First-principles data

Task: estimate the DFT (PBE) result for a 2D slab of TiVO$_{4}$.
Answer: work function 6.3 eV

Q: What does DFT (PBE) give for a 2D slab of NbTeSe (remark: doubtful)?
A: The work function is 5.0 eV.

Q: What does HSE06 hybrid DFT give for a sheet of TiSnTe4 (remark: doubtful: this k-mesh is coarse for a metal)?
A: The work function is 5.3 eV.

Q: What does r2SCAN meta-GGA give for a 2D slab of tungsten(IV) telluride (biaxial strain ε$_{∥}$ = -1.5%)?
A: The work function is 4.5 eV.